DFT results

- clean Si(001)-2x1, reaction SiH3CH3(g) → SiH2CH3* + H* (dissociative adsorption) at neighbouring atoms of two dimers in one row (bare Si and bare Si), 2.36 nm² cell: r2SCAN+rVV10 Si-Si distance at the transition state (a bond that the reaction forms) 2.91 Å, H-Si distance at the transition state (a bond that the reaction forms) 1.71 Å, Si-H distance at the transition state (a bond that the reaction breaks) 1.71 Å, lower bound on the transition state's imaginary frequency 168 cm-1